DFT results

PET-MAD-S 1.6 (machine-learned potential) predicts that a (100)-oriented surface of TlAsSe3 (P21) (14.3 Å thick film) has a surface energy of 0.3 J/m².
r²SCAN gives Pt2Pd3Mn (C2) (remark: not the ground state) a net magnetic moment of 0.9 μB per atom.
PET-MAD-S 1.6 (machine-learned potential) predicts that Ga4Ir2Sc (R-3m) has a formation energy of -0.7 eV per atom.
GGA-PBEsol gives a freestanding sheet of Pt3MgO8 (R-3m) (1L) a work function of 7.5 eV.
r²SCAN+D3(BJ) predicts that W3NbS6Te2 (Cm) has a density of states within about 0.4 eV of the Fermi level of 0.279 states/eV per atom.
GGA-PBEsol predicts that the (10-10) surface of KBr3 (R-3m) (10.7 Å film) has an electron affinity of 4.2 eV.
rVV10 gives a freestanding sheet of Sn3Nb2S10 (C2/m) (1L) an electron affinity of 5.7 eV.
GGA-PBEsol predicts that a (100)-oriented surface of Mn2V6Ti (C2/m) (4.4 Å thick film) (remark: doubtful) has a net magnetic moment of 0.7 μB per atom.
MACE-MPA-0 (machine-learned potential) gives a (110)-oriented surface of beta-nickel(II) pyrophosphate (14.9 Å thick film) (remark: not the ground state) a surface energy of 0.5 J/m².
r²SCAN gives Hf incorporated on the Nb sublattice (Hf_Nb) in diniobium carbide (Nb2C) (P-3m1) (1-in-18 replacement) a density of states within about 0.4 eV of the Fermi level of 0.442 states/eV per atom.
HSE predicts that a neutral vacancy on the Mo sublattice (V_Mo) in Pt7Mo (I4/mmm) (40-atom simulation cell) has a density of states within about 0.4 eV of the Fermi level of 0.825 states/eV per atom.
r²SCAN gives Pt2Ti4Si3Ge (Amm2) a density of states within about 0.4 eV of the Fermi level of 0.581 states/eV per atom, a shear modulus (Hill average) of 98.12 GPa, a Young's modulus (Hill average) of 248.2 GPa, an energy of mixing from Ti2PtSi2 and Ti2PtGe2 in the P4/mbm structure of 1.083 meV/atom, a Poisson's ratio (Hill average) of 0.265 and a longitudinal speed of sound in a polycrystal of 6.112 km/s.